First-principles data

orthorhombic RhTmGe in No. 62 was studied in r2SCAN, where its colour CIELAB (L*) equals 73, its colour CIELAB (a*) equals -4, its colour CIELAB (b*) equals 2 and its colour CIELAB (C*) equals 5.